Calculated properties

[DFT (PBEsol)] orthorhombic V3Ni2GeSi4 (Amm2, No. 38): mean atomic volume = 12 Å3/atom